{"formula": "GaAlAsSb", "sg": "R3m", "case": "(11-20) surface, 10.6 Å film", "xc": "DFT (LDA)", "electron affinity (EA) [eV]": 4.54}
{"formula": "SnHfS3Se", "case": "freestanding sheet", "xc": "SCAN", "remark": "doubtful", "electron affinity (EA) [eV]": 6.19}
{"formula": "ramsdellite MnO2", "sg": "Pnma", "case": "(100) surface, 4.5 Å film", "xc": "DFT (LDA)", "remark": "not the ground state", "electron affinity (EA) [eV]": 6.50, "experimental value": "MnO2 (β, P42/mnm): electron affinity 5.29 eV (pyrolytic, high vacuum after heat treatment)"}
{"formula": "In5P4As", "sg": "Imm2", "case": "(100) surface, 4.2 Å film", "xc": "DFT-PBE", "electron affinity (EA) [eV]": 3.56}